{"compound": "bond-breaking step SiH(CH3)3* → Si(CH3)3* + H* on oxygen-precovered molybdenum (110), 10.7 O nm⁻²", "system": "lateral cell area: 1.12 nm²", "method": "RPBE//rev-vdW-DF2", "remark": "the layer has a lower arrangement that the search missed; the barrier may be too high, as the path starts above the reactants' lowest state; the saddle has no imaginary mode on a rigid slab; any barrier to entering the layer is left out", "energy of the transition state relative to the gas-phase reactant [eV]": 1.17}
{"compound": "H elimination from adsorbed Ru(dmbd)(CO)3, Ru(dmbd)(CO)3* → Ru(CH3C(CH2)C(CH2)CH2)(CO)3* + H*, on Ru(10-15) at a NH precoverage of 5.9 nm⁻²", "system": "1.69 nm² cell, dmbd: 2,3-dimethylbutadiene", "method": "RPBE//rev-vdW-DF2", "remark": "the barrier may be far too high, as the path may not begin at the reactant's lowest pose; the layer rearranges into a higher form than its reference, and a lower one may exist; the search may have missed a lower arrangement of the layer; further bonds break past the saddle", "energy of the transition state relative to the gas-phase reactant [eV]": 0.25}